Calculated properties

| formula | system | method | remark | result |
|---|---|---|---|---|
| amorphous In-Ga-Zn oxide (In:Ga:Zn = 4:2:3) | O atom (bonded to 1 In, 2 Ga and 1 Zn; 3.01 Å from the defect) at an O vacancy holding one H (charge +1; as H on metal; the missing O was bonded to 2 In and 1 Ga; nearest metals Ga at 1.7 Å, In at 2.2 Å, In at 2.3 Å, Zn at 2.7 Å and Zn at 3.5 Å) | LAK on r2SCAN geometries | such values missed their lab check; a learned potential made the glass | ¹⁷O quadrupolar coupling constant C_Q 2.02 MHz |
| In-Ga-Zn oxide (amorphous, 10:1:1 metal atomic ratio) | O atom (bonded to 3 In; 3.77 Å from the defect) at interstitial H (charge -1; as a hydroxyl; nearest metals In at 2.4 Å, In at 2.5 Å, In at 2.5 Å, In at 2.6 Å and In at 3.1 Å) | r2SCAN | such values missed their lab check; a learned potential made the glass; it may ionize in a larger cell; metals trap two of the electrons, and in HSE06 such forms are almost never as stable as charge +1; includes a lasting rearrangement of the glass | ¹⁷O quadrupolar coupling constant C_Q 3.97 MHz; η (EFG) 0.58 |
| In-Ga-Zn oxide (amorphous, 1:1:4 metal atomic ratio) | O atom (bonded to 1 Ga and 3 Zn; 3.19 Å from the defect) at an O vacancy (charge 0; the missing O was bonded to 1 Ga and 2 Zn; nearest metals Zn at 1.5 Å, Ga at 1.6 Å, Zn at 1.8 Å, Zn at 3.4 Å and In at 3.6 Å) | HSE06 on r2SCAN geometries | such values missed their lab check; a learned potential made the glass | ¹⁷O quadrupolar coupling constant C_Q 2.44 MHz |
| amorphous InGaZnO4 | O atom (bonded to 1 In, 1 Ga and 2 Zn; 3.04 Å from the defect) at interstitial H (charge -1; as a hydroxyl; nearest metals Ga at 2.3 Å, Ga at 2.5 Å, Zn at 2.8 Å, In at 2.9 Å and In at 3.0 Å) | LAK on r2SCAN geometries | such values missed their lab check; a learned potential made the glass; it may ionize in a larger cell; metals trap two of the electrons, and in HSE06 such forms are almost never as stable as charge +1; includes a lasting rearrangement of the glass | ¹⁷O quadrupolar coupling constant C_Q 3.78 MHz |
| amorphous In-Ga-Zn oxide (In:Ga:Zn = 4:1:1) | O atom (bonded to 3 In; 2.76 Å from the defect) at an O vacancy holding two H (charge +2; as one H on metal and a hydroxyl; the missing O was bonded to 4 In; nearest metals In at 2.1 Å, In at 2.2 Å, In at 2.3 Å, In at 2.7 Å and In at 3.6 Å) | LAK on r2SCAN geometries | such values missed their lab check; a learned potential made the glass; includes a lasting rearrangement of the glass | ¹⁷O quadrupolar coupling constant C_Q 4.21 MHz |
| In-Ga-Zn oxide (amorphous, 2:1:3 metal atomic ratio) | O atom (bonded to 2 In and 2 Zn; 3.90 Å from the defect) at interstitial H (charge -1; as H on metal; nearest metals In at 1.8 Å, In at 2.5 Å, In at 2.9 Å, In at 3.2 Å and Zn at 3.3 Å) | LAK on r2SCAN geometries | such values missed their lab check; a learned potential made the glass; usually not the lowest form at this charge; the sign means little, as η is near 1 | ¹⁷O quadrupolar coupling constant C_Q 2.43 MHz |
| In-Ga-Zn oxide (amorphous, 1:3:2 metal atomic ratio) | O atom (of a hydroxyl; neighbours Ga at 1.84 Å (which has 4 O), In at 2.17 Å (6 O); H at 0.997 Å; 1.0 Å from the defect) at interstitial H (charge +1; as a hydroxyl; nearest metals Zn at 2.4 Å, Ga at 2.4 Å, In at 2.7 Å, Zn at 3.1 Å and In at 3.1 Å) | HSE06 on r2SCAN geometries | such values missed their lab check; a learned potential made the glass; the sign means little, as η is near 1 | ¹⁷O quadrupolar coupling constant C_Q -4.65 MHz; η (EFG) 0.90 |
| In-Ga-Zn oxide (amorphous, 1:2:1 metal atomic ratio) | O atom (bonded to 3 In and 1 Ga at 1.92 to 2.28 Å), defect-free quenched configuration #1 | r2SCAN with semicore states | such values missed their lab check; a learned potential made the glass | ¹⁷O quadrupolar coupling constant C_Q -2.64 MHz |
| amorphous In-Ga-Zn oxide (In:Ga:Zn = 3:1:1) | O atom (bonded to 2 In, 1 Ga and 1 Zn; 3.15 Å from the defect) at interstitial H (charge +1; as a hydroxyl; nearest metals In at 2.4 Å, In at 2.8 Å, Zn at 2.8 Å, In at 2.8 Å and In at 2.9 Å) | LAK on r2SCAN geometries | such values missed their lab check; a learned potential made the glass | ¹⁷O quadrupolar coupling constant C_Q 2.42 MHz |
| amorphous In-Ga-Zn oxide (In:Ga:Zn = 1:3:6) | O atom (bonded to 1 Ga and 2 Zn; 3.03 Å from the defect) at an O vacancy holding one H (charge +1; as H on metal; the missing O was bonded to 1 Ga and 3 Zn; nearest metals Zn at 1.7 Å, Zn at 1.9 Å, Zn at 2.2 Å, Ga at 2.9 Å and Zn at 2.9 Å) | LAK on r2SCAN geometries | such values missed their lab check; a learned potential made the glass | ¹⁷O quadrupolar coupling constant C_Q 5.23 MHz |
| amorphous GaZnO_x (Ga/Zn = 1/1) | O atom (bonded to 2 Ga and 1 Zn; 2.69 Å from the defect) at interstitial H (charge -1; as H on metal; nearest metals Ga at 1.6 Å, Ga at 2.2 Å, Ga at 3.0 Å, Zn at 3.1 Å and Zn at 3.3 Å) | HSE06 on r2SCAN geometries | such values missed their lab check; a learned potential made the glass; usually not the lowest form at this charge | ¹⁷O quadrupolar coupling constant C_Q 5.29 MHz |
| amorphous InGaO_x (In/Ga = 1/1) | O atom (bonded to 4 In; 2.67 Å from the defect) at an O vacancy (charge +2; the missing O was bonded to 2 In and 1 Ga; nearest metals In at 2.1 Å, Ga at 2.5 Å, In at 2.6 Å, In at 3.2 Å and In at 3.3 Å) | LAK on r2SCAN geometries | such values missed their lab check; a learned potential made the glass; includes a lasting rearrangement of the glass | ¹⁷O quadrupolar coupling constant C_Q 2.57 MHz |
| In₂O₃ in the amorphous phase | O atom (bonded to 3 In; 3.15 Å from the defect) at an O vacancy holding two H (charge 0; as two H on metals; the missing O was bonded to 4 In; nearest metals In at 1.8 Å, In at 2.4 Å, In at 2.5 Å, In at 3.1 Å and In at 3.7 Å) | HSE06 on r2SCAN geometries | such values missed their lab check; a learned potential made the glass | ¹⁷O quadrupolar coupling constant C_Q 4.55 MHz |
| In-Ga-Zn oxide (amorphous, 2:2:1 metal atomic ratio) | O atom (bonded to 1 In and 2 Ga; to 1 In and 3 Ga without the defect; 3.03 Å from the defect) at interstitial H (charge -1; as a hydroxyl; nearest metals In at 2.6 Å, Ga at 2.7 Å, In at 2.8 Å, In at 2.9 Å and In at 2.9 Å) | HSE06 on r2SCAN geometries | such values missed their lab check; a learned potential made the glass; the structure isn't a minimum in HSE06; metals trap two of the electrons, and in HSE06 such forms are almost never as stable as charge +1; includes a lasting rearrangement of the glass | ¹⁷O quadrupolar coupling constant C_Q 4.14 MHz |
| amorphous In-Ga-Zn oxide (In:Ga:Zn = 5:1:3) | O atom (bonded to 2 In and 2 Zn; 2.34 Å from the defect) at interstitial H (charge -1; as H on metal; nearest metals In at 1.8 Å, Zn at 1.9 Å, In at 2.3 Å, Ga at 2.5 Å and Zn at 3.4 Å) | HSE06 on r2SCAN geometries | such values missed their lab check; a learned potential made the glass; usually not the lowest form at this charge | ¹⁷O quadrupolar coupling constant C_Q 2.70 MHz |
| amorphous InGaO_x (In/Ga = 3/1) | O atom (bonded to 4 In; 3.21 Å from the defect) at an O vacancy (charge 0; the missing O was bonded to 4 In; nearest metals In at 1.9 Å, In at 2.1 Å, In at 2.3 Å, In at 3.0 Å and Ga at 3.2 Å) | r2SCAN | such values missed their lab check; a learned potential made the glass; it may ionize in a larger cell | ¹⁷O quadrupolar coupling constant C_Q 2.52 MHz; η (EFG) 0.42 |
| Ga₂O₃ in the amorphous phase | O atom (bonded to 3 Ga at 1.82 to 1.87 Å), defect-free quenched configuration #1 | LAK on r2SCAN geometries | such values missed their lab check; a learned potential made the glass | ¹⁷O quadrupolar coupling constant C_Q 4.58 MHz |
| amorphous Ga-Zn oxide (Ga:Zn = 1:5) | O atom (bonded to 4 Zn; 3.26 Å from the defect) at an O vacancy holding one H (charge +1; as H on metal; the missing O was bonded to 4 Zn; nearest metals Zn at 1.8 Å, Zn at 1.9 Å, Zn at 1.9 Å, Zn at 2.7 Å and Ga at 3.8 Å) | LAK on r2SCAN geometries | such values missed their lab check; a learned potential made the glass | ¹⁷O quadrupolar coupling constant C_Q 4.78 MHz |
| In-Ga-Zn oxide (amorphous, 1:1:2 metal atomic ratio) | O atom (bonded to 2 Ga and 1 Zn; 3.51 Å from the defect) at interstitial H (charge -1; as H on metal; nearest metals Zn at 1.8 Å, In at 1.9 Å, Zn at 2.9 Å, Ga at 3.0 Å and Zn at 3.2 Å) | LAK on r2SCAN geometries | such values missed their lab check; a learned potential made the glass; usually not the lowest form at this charge | ¹⁷O quadrupolar coupling constant C_Q 3.81 MHz |
| amorphous In-Zn oxide (In:Zn = 1:1) | O atom (bonded to 2 In and 2 Zn at 1.95 to 2.18 Å), defect-free, quenched sample 4 | r2SCAN | such values missed their lab check; a learned potential made the glass; the sign means little, as η is near 1 | ¹⁷O quadrupolar coupling constant C_Q -1.51 MHz; η (EFG) 0.96 |
| amorphous InZnO_x (In/Zn = 2/1) | O atom (bonded to 3 In and 1 Zn at 1.99 to 2.20 Å), defect-free quenched configuration #1 | HSE06 on r2SCAN geometries | such values missed their lab check; a learned potential made the glass | ¹⁷O quadrupolar coupling constant C_Q 1.83 MHz |
| amorphous In-Zn oxide (In:Zn = 1:3) | O atom (bonded to 1 In and 3 Zn; 2.13 Å from the defect) at interstitial H (charge -1; as a hydroxyl; nearest metals Zn at 2.4 Å, In at 2.5 Å, Zn at 2.6 Å, In at 2.6 Å and Zn at 2.8 Å) | HSE06 on r2SCAN geometries | such values missed their lab check; a learned potential made the glass; metals trap two of the electrons, and in HSE06 such forms are almost never as stable as charge +1; includes a lasting rearrangement of the glass | ¹⁷O quadrupolar coupling constant C_Q -2.15 MHz |
| In-Ga-Zn oxide (amorphous, 2:1:2 metal atomic ratio) | O atom (bonded to 2 In, 1 Ga and 1 Zn; 3.15 Å from the defect) at interstitial H (charge -1; as H on metal; nearest metals In at 1.8 Å, In at 2.0 Å, In at 3.0 Å, Ga at 3.0 Å and Zn at 3.2 Å) | LAK on r2SCAN geometries | such values missed their lab check; a learned potential made the glass; usually not the lowest form at this charge | ¹⁷O quadrupolar coupling constant C_Q -1.45 MHz |
| In-Ga-Zn oxide (amorphous, 3:1:2 metal atomic ratio) | O atom (bonded to 1 In and 2 Ga; 2.94 Å from the defect) at an O vacancy holding two H (charge +2; as one H on metal and a hydroxyl; the missing O was bonded to 1 In, 1 Ga and 2 Zn; nearest metals Zn at 1.7 Å, Ga at 2.0 Å, Zn at 2.1 Å, In at 3.0 Å and Ga at 3.4 Å) | HSE06 on r2SCAN geometries | such values missed their lab check; a learned potential made the glass; includes a lasting rearrangement of the glass | ¹⁷O quadrupolar coupling constant C_Q 5.75 MHz |